Computed values

Formula  Method  Shortest W-W distance [Å]
Σ89 (13 3 0)[001] symmetric tilt grain boundary in bcc W  r²SCAN  2.54